We ran optB88-vdW//rev-vdW-DF2 on MoO2I2* + Al* → MoO2I* + AlI* on Mo(110) (14.3 Al/nm² precoverage) (simulation cell of 1.12 nm² in the surface plane) (remark: the same calculation in rev-vdW-DF2 missed its lab check on clean surfaces' barriers; it may split as it lands; only an estimate, as no saddle converged) and found that its activation barrier from the separately adsorbed reactants is 0.56 eV. We ran r²SCAN on W diffusion by exchange with a vacancy in orthorhombic IrSi (Pnma) (substitutional on the Ir site, paired with an Ir vacancy, b < a < c setting) and found that its Bader charge of W (in the lowest state) is 0.71 e, its magnetic moment of W (in the lowest state) is 0.33 μB, its relaxation volume (in the lowest state) is -2.1 Å³, its shortest W-Si distance (in the lowest state) is 2.48 Å and its shortest W-Ir distance (in the lowest state) is 2.69 Å. We ran HSE06 ΔSCF on r2SCAN+rVV10 geometries on a C atom (in C4H10AlO; bonded to 3 H and C) of reacted AlMe2(OiPr) (split into C4H10AlO (on Cu and O) and CH3 (on O)) on clean Cu2O(111) surface (coverage 0.81 × 10¹⁴ cm⁻²) (remark: not checked against measurements; another termination may be more stable; the surface is metastable, as it has a lower form; includes a rearrangement of the slab; other products may be lower) and found that its core-level C 1s binding-energy shift (relative to C bonded to 3 H and C in gaseous AlMe2(OiPr)) is -0.11 eV. We ran r2SCAN + harmonic transition-state theory on an O vacancy near the interface of amorphous Al2O3 on ZnO(11-20) (2.3 Å into the ZnO from interface 1, total charge +2, reaction: H in the O vacancy + H on a nearby anion → the vacancy + H2) (remark: one path at one site in one model; the H2 is bound to the site; only H's modes are counted, with one too many at the saddle; no tunnelling; not checked against measurements) and found that its kinetic isotope effect on the forward rate, hydrogen over deuterium (at 125 °C) is 1.7 and its kinetic isotope effect on the forward rate, hydrogen over deuterium (at 400 °C) is 1.3. We ran RPBE//r2SCAN+rVV10 on the reaction SiH4(g) → SiH3* + H* (dissociative adsorption) at the two atoms of one dimer (bare Ge and bare Ge) on clean 2×1 two-atomic-layer Ge film on Si(001) (2.36 nm² slab cell) (remark: not checked against measurements) and found that its adsorption energy before reaction (negative if bound) is 0.18 eV. We ran r2SCAN on HSE06 geometries on a vacancy–Si defect pair (Vac_N–Si_Al) in wurtzite AlN (P6_3mc) (charge +1, spin 1/2, about Cs symmetry, nucleus: Al with 4 N at 1.87 to 1.92 Å, 3.09 Å from the atom with the most spin, mean of 2 alike) and found that its quadrupole coupling eQVzz/h of ²⁷Al is 3.56 MHz and its net spin on the atom (in its Voronoi cell) is 0.007 electrons. We ran r²SCAN on a dangling bond on a Ga atom back-bonded to two As and one O, near the interface between Al2O3 and GaAs(001) terminated by Ga (0.8 Å into the GaAs from interface 1, the upper cation-terminated (001) face of GaAs against Al2O3, total charge 0, reaction: among the atoms of Ga-H + HF, a step that breaks Ga-H, Al-O, Al-O, O-Al and F-H and forms Ga-O, O-Al, O-Al, Al-F, Al-F, Al-O, Al-O and H-H) (remark: one path at one site in one model; a more direct path may be much lower; the products have a lower arrangement; not checked against measurements) and found that its reverse barrier is 1.38 eV. When tetragonal MgF2 (P4_2/mnm) (rutile type, tensile loading in the [001] direction, transverse and shear stresses relaxed) is calculated with r²SCAN, the true tensile stress (at 15% tensile strain) is 18.7 GPa and the true tensile stress (at 17.5% tensile strain) is 20.4 GPa. We ran PBE0-D3(BJ)/SMD//B3LYP-D4 on the aqueous cleavage of the In-P bond of In(OH)2(H2O)-PH2 (a cluster model of InP) by acid hydrolysis with H3O⁺ (no further explicit waters, etchant at 1 mol/L, hydrolysis) (remark: this method missed its lab check; in ωB97M-V/SMD it lies below a neighboring minimum, so is no barrier from that side; includes the metal's uptake of water; the metal may hold too few waters; with so few waters the separated reactants lie too high, so the etchant seems too reactive) and found that its Gibbs energy of the second transition state relative to the separated reactants (In-P breaks, 25 °C) is -20.9 kJ/mol. When a H–Hf defect pair (H_i–Hf_Al) in α-Al2O3 (μ_tot(q = 0) = 0 μB, μ_tot(q = -1) = 1 μB) is calculated with r²SCAN (remark: such barriers missed their lab check, and real ones can be far lower), the classical capture barrier from the configuration-coordinate curves (electron capture at charge 0) is 0.12 eV. When Vac_O-mediated S_O diffusion in rock-salt MgO (path: the lowest for long-range travel, charge 0) is calculated with GGA-PBEsol (remark: a rival form or path lies close; not checked against measurements), the lowest principal value of the saddle's elastic dipole less the ground state's orientation average (positive if it expands the crystal) is 0.6 eV, the middle principal value of the saddle's elastic dipole less the ground state's orientation average (positive if it expands the crystal) is 3.4 eV and the highest principal value of the saddle's elastic dipole less the ground state's orientation average (positive if it expands the crystal) is 22.0 eV. When an O vacancy in amorphous In-Mg oxide (In:Mg = 5:1) (Fermi level at the conduction band minimum, against ½O2) is calculated with r²SCAN (remark: a learned potential made the glass; not checked against measurements), the standard deviation over sites of the formation energy (charge +2) is 0.70 eV.